Relaxed structures from a DFT study of interstitial Zn in Mg3CdTe4 (P-43m)

They can include metastable forms and reference structures, such as a clean host or a free molecule. Learned potentials proposed many of the starting structures, and made any amorphous part.

A periodic cell (Cd6Mg18Te24Zn, charge +1, atomic moments summing to 0.5 μB), relaxed in r2SCAN+rVV10 with forces of up to 0.13 eV/Å left:
49
Lattice="6.4584 -6.4584 6.4584 6.4584 -6.4584 -6.4584 6.4584 12.9167 0" pbc="T T T"
Cd 6.47 -6.459 -6.436
Te 8.116 -4.823 -4.826
Te 8.087 1.63 -4.807
Te 11.283 4.817 -4.808
Mg 6.482 -3.213 -3.259
Mg 9.691 -0.039 -3.267
Mg 12.942 3.216 -3.253
Mg 9.695 -6.472 -3.238
Mg 6.449 3.199 -3.196
Mg 9.7 6.463 -3.21
Te 4.843 -4.805 -1.672
Te 4.798 1.607 -1.652
Te 11.349 1.554 -1.707
Te 14.566 4.79 -1.652
Te 11.326 -11.25 -1.611
Te 11.283 -4.828 -1.646
Te 8.122 -1.651 -1.645
Te 14.546 -1.612 -1.647
Te 8.066 4.851 -1.544
Cd 6.205 6.67 -0.179
Cd 6.485 -6.435 -0.069
Cd 6.418 -0.055 -0.056
Mg 9.783 3.093 -0.092
Mg 9.694 -9.69 0.014
Cd 12.905 -6.455 0
Mg 3.249 -3.241 -0.039
Mg 9.694 -3.249 0.002
Mg 16.098 -3.192 0.043
Cd 12.922 -0.015 0.044
Mg 3.223 3.206 -0.033
Zn 8.053 5.022 1.366
Te 11.281 -8.09 1.632
Te 8.089 -4.845 1.621
Te 4.815 -1.661 1.63
Te 8.063 1.634 1.553
Te 14.555 1.628 1.65
Te 4.878 4.83 1.566
Te 11.236 4.852 1.551
Te 8.077 8.018 1.567
Te 11.294 -1.66 1.65
Mg 9.666 -6.484 3.219
Mg 6.488 -3.221 3.212
Mg 9.624 -0.034 3.152
Mg 6.472 3.196 3.24
Mg 12.923 3.292 3.16
Mg 9.758 6.495 3.297
Te 11.118 1.783 4.659
Te 8.096 -1.62 4.825
Te 14.529 4.809 4.829

A periodic cell (Cd6Mg18Te24Zn, charge +2), relaxed in HSE06:
49
Lattice="6.4584 -6.4584 6.4584 6.4584 -6.4584 -6.4584 6.4584 12.9167 0" pbc="T T T"
Te 8.138 -4.807 -4.821
Te 11.27 -1.677 -4.814
Te 11.307 4.814 -4.795
Mg 9.705 -6.594 -3.255
Mg 6.334 -3.259 -3.252
Zn 9.703 -3.244 -3.268
Mg 9.698 0.11 -3.252
Mg 12.939 3.205 -3.23
Mg 9.678 6.439 -3.237
Te 11.276 -4.809 -1.697
Te 8.121 -1.679 -1.701
Te 4.85 1.598 -1.693
Te 1.675 -1.669 -1.636
Te 14.598 -1.63 -1.632
Te 11.314 1.621 -1.636
Te 8.113 4.768 -1.642
Te 14.562 4.794 -1.64
Te 11.279 8.042 -1.632
Cd 6.634 6.582 -0.152
Mg 3.25 3.219 -0.135
Mg 16.186 -3.211 -0.001
Cd 12.954 -0.006 -0.02
Mg 9.75 3.229 -0.007
Mg 16.123 3.187 -0.005
Cd 12.92 6.411 -0.02
Mg 9.694 9.63 -0.006
Cd 13.034 -6.585 0.083
Mg 9.697 -3.242 0.085
Cd 6.375 0.088 0.082
Te 11.252 -8.091 1.595
Te 8.089 -4.863 1.607
Te 14.544 -4.798 1.591
Te 4.861 -1.691 1.593
Te 11.312 -1.629 1.609
Te 8.152 1.602 1.595
Te 14.556 1.607 1.636
Te 11.317 4.804 1.639
Te 8.12 8.061 1.665
Mg 9.666 -6.474 3.208
Mg 6.487 -3.271 3.201
Mg 12.918 -3.219 3.202
Mg 9.741 -0.009 3.207
Mg 6.609 3.224 3.21
Mg 12.938 3.205 3.219
Mg 9.744 6.432 3.227
Te 4.848 -4.81 4.822
Te 8.099 -1.628 4.762
Te 11.286 1.626 4.829
Cd 12.796 6.297 6.307

A periodic cell (Cd6Mg18Te24Zn), relaxed in HSE06:
49
Lattice="6.4584 -6.4584 6.4584 6.4584 -6.4584 -6.4584 6.4584 12.9167 0" pbc="T T T"
Te 7.971 -4.872 -4.863
Te 11.275 -1.537 -4.862
Te 8.081 1.625 -4.83
Te 11.23 4.796 -4.841
Mg 9.663 -6.448 -3.239
Mg 6.393 -3.283 -3.245
Mg 12.839 -3.245 -3.247
Mg 9.692 0.033 -3.24
Mg 12.884 3.228 -3.247
Mg 9.657 6.44 -3.245
Te 8.161 -1.743 -1.728
Te 14.512 -1.658 -1.666
Te 4.833 1.59 -1.687
Te 14.526 4.816 -1.655
Te 11.277 1.639 -1.628
Te 8.069 4.814 -1.643
Te 11.239 8.062 -1.63
Te 11.282 -4.874 -1.538
Cd 6.573 -0.127 -0.13
Cd 12.928 -6.522 0.048
Mg 9.687 -3.267 0.049
Mg 16.107 -3.247 -0.029
Cd 12.907 -0.018 -0.021
Mg 3.214 3.211 0.024
Mg 9.68 3.232 -0.011
Mg 16.107 3.21 -0.023
Cd 12.895 6.438 -0.02
Cd 6.463 6.507 -0.048
Mg 9.66 9.68 -0.016
Zn 4.874 1.529 1.545
Te 11.243 -8.137 1.628
Te 8.048 -4.847 1.634
Te 4.847 -1.68 1.601
Te 11.268 -1.625 1.631
Te 8.109 1.599 1.605
Te 14.527 1.615 1.618
Te 11.263 4.822 1.623
Te 8.071 8.106 1.624
Mg 9.659 -6.481 3.197
Mg 6.442 -3.259 3.242
Mg 12.903 -3.231 3.2
Mg 9.677 -0.018 3.236
Mg 12.904 3.226 3.2
Mg 9.641 6.44 3.2
Te 8.084 -1.663 4.822
Te 11.261 1.649 4.792
Te 14.524 4.815 4.808
Te 11.226 8.075 4.793
Cd 12.828 6.414 6.41

A periodic cell (Cd6Mg18Te24Zn, charge +1, net moment 1 μB), relaxed in HSE06 with forces of up to 0.13 eV/Å left:
49
Lattice="6.4584 -6.4584 6.4584 6.4584 -6.4584 -6.4584 6.4584 12.9167 0" pbc="T T T"
Te 8.07 -4.87 -4.892
Te 8.111 1.643 -4.831
Te 11.293 4.794 -4.821
Mg 9.676 -6.549 -3.263
Zn 9.72 -3.258 -3.256
Mg 6.398 -3.26 -3.247
Mg 9.707 0.05 -3.243
Mg 12.935 3.208 -3.242
Mg 9.698 6.433 -3.243
Te 4.828 1.623 -1.679
Te 8.126 4.778 -1.66
Te 8.134 11.236 -1.661
Te 11.313 -4.847 -1.647
Te 8.07 -1.622 -1.627
Te 14.586 -1.635 -1.639
Te 11.31 1.618 -1.642
Te 14.561 4.796 -1.638
Te 11.292 8.056 -1.641
Mg 3.242 3.223 -0.093
Cd 6.57 6.534 -0.113
Mg 16.17 -3.236 -0.006
Cd 12.951 -0.012 -0.02
Mg 9.731 3.221 -0.012
Mg 16.143 3.189 -0.009
Cd 12.924 6.42 -0.019
Mg 9.71 9.656 -0.01
Cd 13.006 -6.557 0.056
Mg 9.684 -3.231 0.054
Cd 6.402 0.063 0.055
Te 11.265 -8.119 1.62
Te 8.099 -4.857 1.614
Te 4.844 -1.667 1.623
Te 11.309 -1.641 1.613
Te 8.135 1.623 1.615
Te 14.569 1.606 1.629
Te 11.309 4.805 1.627
Te 4.872 4.851 1.569
Te 8.123 8.086 1.633
Mg 9.686 -6.484 3.21
Mg 6.481 -3.265 3.205
Mg 12.928 -3.233 3.211
Mg 9.731 -0.008 3.206
Mg 6.559 3.247 3.193
Mg 12.94 3.206 3.207
Mg 9.719 6.442 3.207
Te 4.829 -4.824 4.796
Te 8.119 -1.651 4.759
Te 11.287 1.64 4.8
Cd 12.848 6.347 6.341

A periodic cell (Cd6Mg18Te24Zn, charge -2), relaxed in HSE06:
49
Lattice="6.4584 -6.4584 6.4584 6.4584 -6.4584 -6.4584 6.4584 12.9167 0" pbc="T T T"
Te 7.864 -4.879 -4.865
Te 11.263 -1.448 -4.847
Te 8.07 1.708 -4.784
Te 11.175 4.78 -4.773
Mg 9.876 -6.099 -3.378
Mg 12.63 -3.35 -3.34
Mg 6.364 -3.255 -3.258
Mg 9.657 6.55 -3.25
Mg 9.733 0.152 -3.218
Mg 12.96 3.352 -3.172
Te 8.442 -1.957 -1.996
Te 4.752 1.81 -1.843
Te 8.108 -7.874 -1.668
Te 14.39 -1.65 -1.681
Te 8.089 4.895 -1.662
Te 11.28 1.789 -1.59
Te 11.196 8.158 -1.586
Te 17.663 1.564 -1.535
Te 11.351 -4.847 -1.367
Mg 9.629 -9.574 -0.08
Cd 6.65 -0.669 -0.15
Cd 6.441 -6.391 -0.004
Mg 16.036 -3.179 -0.044
Cd 19.263 -0.139 -0.002
Cd 12.915 0.078 -0.041
Cd 6.446 6.517 -0.046
Cd 13.008 -6.561 0.109
Mg 9.725 -3.206 0.113
Mg 9.688 3.369 0.067
Mg 9.625 9.718 0.105
Mg 3.406 3.007 0.269
Zn 5.366 1.079 1.149
Te 11.227 -1.439 1.635
Te 14.527 1.731 1.609
Te 11.199 -8.075 1.672
Te 7.993 -4.725 1.662
Te 11.28 4.966 1.689
Te 7.991 8.103 1.666
Te 8.256 1.874 1.809
Te 4.413 -2.037 2.188
Mg 9.635 -6.342 3.208
Mg 12.849 -3.084 3.159
Mg 12.883 3.293 3.22
Mg 9.597 0.059 3.339
Mg 9.574 6.487 3.282
Mg 6.459 -3.242 3.451
Te 8.103 -8.078 4.819
Te 11.266 1.722 4.841
Te 8.2 -1.712 4.995

A periodic cell (Cd6Mg18Te24Zn, charge -1, net moment 1 μB), relaxed in HSE06 with forces of up to 0.11 eV/Å left:
49
Lattice="6.4584 -6.4584 6.4584 6.4584 -6.4584 -6.4584 6.4584 12.9167 0" pbc="T T T"
Te 7.943 -4.853 -4.828
Te 11.269 -1.512 -4.823
Te 8.085 1.668 -4.783
Te 11.199 4.81 -4.788
Mg 9.765 -6.33 -3.284
Mg 6.391 -3.255 -3.218
Mg 12.805 -3.256 -3.238
Mg 9.715 0.08 -3.205
Mg 12.91 3.3 -3.196
Mg 9.632 6.491 -3.223
Te 8.233 -1.774 -1.763
Te 4.748 1.715 -1.789
Te 8.113 -8.001 -1.663
Te 14.478 -1.626 -1.64
Te 17.671 1.611 -1.586
Te 11.272 1.727 -1.598
Te 8.063 4.858 -1.614
Te 11.208 8.107 -1.61
Te 8.069 11.297 -1.612
Te 11.314 -4.845 -1.466
Cd 6.6 -0.185 -0.119
Mg 9.642 -9.641 -0.012
Cd 6.456 -6.415 -0.033
Mg 16.08 -3.207 -0.006
Cd 12.901 0.05 -0.013
Cd 19.278 -0.049 0.013
Cd 6.444 6.526 0.005
Cd 12.949 -6.509 0.099
Mg 9.713 -3.231 0.089
Mg 3.252 3.173 0.104
Mg 9.693 3.316 0.053
Mg 9.63 9.684 0.054
Zn 5.093 1.42 1.378
Te 8.026 -4.79 1.645
Te 11.265 -1.536 1.648
Te 14.519 1.685 1.639
Te 11.228 -8.103 1.672
Te 8.232 1.74 1.745
Te 11.298 4.914 1.652
Te 8.038 8.114 1.683
Te 4.764 -1.808 1.751
Mg 9.623 -6.424 3.206
Mg 12.879 -3.161 3.202
Mg 12.888 3.277 3.234
Mg 9.633 6.468 3.247
Mg 6.44 -3.263 3.34
Mg 9.678 0.024 3.317
Te 8.107 -1.657 4.901
Te 11.278 1.698 4.851

A periodic cell (Cd6Mg18Te24Zn, charge +2), relaxed in DD-RSH-CAM:
49
Lattice="6.4584 -6.4584 6.4584 6.4584 -6.4584 -6.4584 6.4584 12.9167 0" pbc="T T T"
Te 8.134 -4.811 -4.825
Te 11.274 -1.673 -4.819
Te 11.303 4.808 -4.793
Mg 9.704 -6.598 -3.255
Mg 6.33 -3.26 -3.251
Zn 9.703 -3.244 -3.268
Mg 9.699 0.115 -3.252
Mg 12.939 3.205 -3.231
Mg 9.678 6.438 -3.239
Te 11.279 -4.812 -1.693
Te 8.119 -1.676 -1.697
Te 4.847 1.603 -1.697
Te 1.679 -1.674 -1.641
Te 14.603 -1.635 -1.635
Te 11.311 1.627 -1.639
Te 8.117 4.765 -1.646
Te 14.566 4.789 -1.643
Te 11.273 8.046 -1.635
Cd 6.635 6.583 -0.153
Mg 3.249 3.219 -0.139
Mg 16.186 -3.213 -0.001
Cd 12.955 -0.005 -0.019
Mg 9.749 3.23 -0.006
Mg 16.124 3.187 -0.005
Cd 12.92 6.41 -0.019
Mg 9.693 9.631 -0.005
Cd 13.036 -6.585 0.084
Mg 9.697 -3.242 0.09
Cd 6.375 0.09 0.083
Te 11.249 -8.095 1.599
Te 8.092 -4.859 1.612
Te 14.548 -4.795 1.595
Te 4.858 -1.694 1.597
Te 11.309 -1.633 1.614
Te 8.155 1.607 1.599
Te 14.561 1.611 1.64
Te 11.313 4.8 1.643
Te 8.124 8.066 1.667
Mg 9.667 -6.475 3.209
Mg 6.485 -3.271 3.203
Mg 12.919 -3.219 3.202
Mg 9.741 -0.007 3.208
Mg 6.612 3.225 3.21
Mg 12.938 3.206 3.219
Mg 9.742 6.433 3.226
Te 4.843 -4.808 4.818
Te 8.103 -1.633 4.758
Te 11.283 1.631 4.824
Cd 12.795 6.295 6.306

A periodic cell (Cd6Mg18Te24Zn), relaxed in DD-RSH-CAM:
49
Lattice="6.4584 -6.4584 6.4584 6.4584 -6.4584 -6.4584 6.4584 12.9167 0" pbc="T T T"
Te 7.975 -4.868 -4.858
Te 11.271 -1.541 -4.858
Te 8.085 1.63 -4.826
Te 11.226 4.793 -4.837
Mg 9.657 -6.454 -3.233
Mg 6.391 -3.284 -3.245
Mg 12.846 -3.239 -3.242
Mg 9.693 0.034 -3.241
Mg 12.882 3.227 -3.247
Mg 9.656 6.439 -3.245
Te 8.17 -1.752 -1.737
Te 14.52 -1.658 -1.665
Te 4.83 1.594 -1.692
Te 17.68 1.62 -1.669
Te 14.526 4.807 -1.655
Te 11.272 1.643 -1.632
Te 8.071 4.809 -1.647
Te 11.233 8.066 -1.634
Te 11.278 -4.869 -1.543
Cd 6.58 -0.133 -0.137
Cd 12.926 -6.521 0.049
Mg 16.109 -3.247 -0.027
Cd 12.906 -0.016 -0.02
Mg 3.209 3.217 0.019
Mg 9.68 3.233 -0.011
Mg 16.108 3.208 -0.021
Cd 12.894 6.44 -0.019
Cd 6.462 6.506 -0.048
Mg 9.66 9.68 -0.015
Mg 9.687 -3.268 0.051
Zn 4.874 1.529 1.545
Te 11.239 -8.141 1.632
Te 8.052 -4.844 1.638
Te 4.843 -1.684 1.604
Te 11.264 -1.629 1.634
Te 8.113 1.603 1.608
Te 14.531 1.619 1.622
Te 11.259 4.819 1.627
Te 8.074 8.11 1.627
Mg 9.659 -6.481 3.196
Mg 6.44 -3.261 3.241
Mg 12.903 -3.231 3.198
Mg 9.678 -0.016 3.234
Mg 12.904 3.226 3.2
Mg 9.642 6.441 3.199
Te 8.084 -1.662 4.813
Te 11.258 1.652 4.789
Te 14.53 4.811 4.804
Cd 12.829 6.413 6.41

A periodic cell (Cd6Mg18Te24Zn, charge -1, net moment 1 μB), relaxed in DD-RSH-CAM with forces of up to 0.11 eV/Å left:
49
Lattice="6.4584 -6.4584 6.4584 6.4584 -6.4584 -6.4584 6.4584 12.9167 0" pbc="T T T"
Te 7.945 -4.849 -4.824
Te 11.265 -1.515 -4.818
Te 8.088 1.674 -4.78
Te 11.196 4.808 -4.785
Mg 9.76 -6.334 -3.278
Mg 6.389 -3.256 -3.219
Mg 12.81 -3.249 -3.232
Mg 9.716 0.082 -3.206
Mg 12.908 3.298 -3.197
Mg 9.632 6.49 -3.223
Te 8.246 -1.786 -1.775
Te 4.741 1.723 -1.796
Te 8.113 -8.01 -1.662
Te 14.486 -1.625 -1.638
Te 17.667 1.613 -1.589
Te 11.268 1.731 -1.601
Te 8.066 4.854 -1.618
Te 11.202 8.11 -1.614
Te 8.074 11.293 -1.616
Te 11.311 -4.839 -1.468
Cd 6.611 -0.195 -0.129
Mg 9.642 -9.642 -0.01
Cd 6.454 -6.414 -0.031
Mg 16.082 -3.208 -0.005
Cd 19.279 -0.049 0.013
Cd 12.9 0.051 -0.011
Cd 6.443 6.524 0.005
Cd 12.947 -6.507 0.101
Mg 9.713 -3.232 0.092
Mg 3.245 3.178 0.1
Mg 9.693 3.317 0.054
Mg 9.629 9.683 0.054
Zn 5.097 1.417 1.374
Te 8.028 -4.787 1.649
Te 14.522 1.688 1.643
Te 11.223 -8.107 1.675
Te 11.262 -1.538 1.651
Te 11.295 4.911 1.656
Te 8.041 8.117 1.687
Te 4.757 -1.814 1.757
Te 8.239 1.748 1.752
Mg 9.623 -6.424 3.205
Mg 12.879 -3.161 3.2
Mg 12.888 3.277 3.234
Mg 9.634 6.469 3.246
Mg 6.438 -3.264 3.339
Mg 9.68 0.026 3.316
Te 11.276 1.702 4.849
Te 8.107 -1.656 4.893

A periodic cell (Cd6Mg18Te24Zn, charge -2), relaxed in DD-RSH-CAM:
49
Lattice="6.4584 -6.4584 6.4584 6.4584 -6.4584 -6.4584 6.4584 12.9167 0" pbc="T T T"
Te 7.863 -4.875 -4.863
Te 11.261 -1.449 -4.845
Te 8.074 1.714 -4.781
Te 11.171 4.78 -4.77
Mg 9.868 -6.1 -3.37
Mg 6.364 -3.255 -3.258
Mg 12.632 -3.343 -3.334
Mg 9.656 6.55 -3.25
Mg 9.734 0.153 -3.22
Mg 12.957 3.351 -3.173
Te 8.46 -1.971 -2.014
Te 4.746 1.819 -1.847
Te 8.104 -7.884 -1.664
Te 14.399 -1.648 -1.678
Te 8.092 4.891 -1.665
Te 11.275 1.793 -1.593
Te 11.191 8.163 -1.591
Te 17.658 1.567 -1.537
Te 11.349 -4.842 -1.368
Cd 6.663 -0.691 -0.162
Mg 9.629 -9.576 -0.077
Cd 6.438 -6.387 -0.002
Mg 16.039 -3.179 -0.041
Cd 19.265 -0.139 -0.002
Cd 12.913 0.079 -0.039
Cd 6.446 6.517 -0.047
Cd 13.006 -6.559 0.112
Mg 9.725 -3.207 0.113
Mg 9.688 3.37 0.067
Mg 9.625 9.719 0.107
Mg 3.399 3.015 0.268
Zn 5.373 1.07 1.143
Te 11.223 -1.443 1.638
Te 14.53 1.734 1.614
Te 11.195 -8.08 1.676
Te 7.997 -4.721 1.667
Te 11.277 4.962 1.692
Te 7.993 8.106 1.67
Te 8.261 1.883 1.816
Te 4.404 -2.038 2.194
Mg 9.636 -6.343 3.209
Mg 12.85 -3.085 3.159
Mg 12.883 3.294 3.221
Mg 9.599 0.061 3.336
Mg 9.575 6.488 3.28
Mg 6.455 -3.242 3.448
Te 8.108 -8.082 4.815
Te 11.263 1.726 4.837
Te 8.198 -1.71 4.985

A periodic cell (Cd6Mg18Te24Zn, charge +1, net moment 1 μB), relaxed in DD-RSH-CAM with forces of up to 0.13 eV/Å left:
49
Lattice="6.4584 -6.4584 6.4584 6.4584 -6.4584 -6.4584 6.4584 12.9167 0" pbc="T T T"
Te 8.069 -4.87 -4.894
Te 8.117 1.648 -4.825
Te 11.287 4.787 -4.817
Mg 9.675 -6.554 -3.263
Zn 9.716 -3.254 -3.259
Mg 6.392 -3.262 -3.245
Mg 9.709 0.057 -3.241
Mg 12.936 3.209 -3.242
Mg 9.699 6.432 -3.244
Te 4.823 1.626 -1.685
Te 8.132 4.774 -1.666
Te 8.138 11.23 -1.667
Te 11.312 -4.847 -1.647
Te 8.07 -1.622 -1.626
Te 14.591 -1.638 -1.642
Te 11.308 1.624 -1.644
Te 14.564 4.791 -1.641
Te 11.287 8.059 -1.642
Mg 3.242 3.223 -0.101
Cd 6.572 6.538 -0.116
Mg 16.171 -3.237 -0.007
Cd 12.952 -0.012 -0.019
Mg 9.73 3.223 -0.011
Mg 16.144 3.188 -0.01
Cd 12.924 6.419 -0.017
Mg 9.71 9.658 -0.01
Cd 13.009 -6.56 0.059
Mg 9.684 -3.232 0.059
Cd 6.401 0.065 0.057
Te 11.26 -8.126 1.625
Te 8.103 -4.854 1.621
Te 4.84 -1.671 1.628
Te 11.306 -1.645 1.619
Te 8.14 1.628 1.62
Te 14.575 1.61 1.634
Te 11.304 4.801 1.631
Te 4.872 4.852 1.568
Te 8.127 8.092 1.636
Mg 9.686 -6.486 3.21
Mg 6.479 -3.266 3.205
Mg 12.929 -3.232 3.211
Mg 9.731 -0.007 3.206
Mg 6.564 3.249 3.194
Mg 12.94 3.206 3.205
Mg 9.718 6.443 3.205
Te 4.823 -4.82 4.79
Te 8.124 -1.657 4.752
Te 11.284 1.645 4.794
Cd 12.845 6.345 6.338
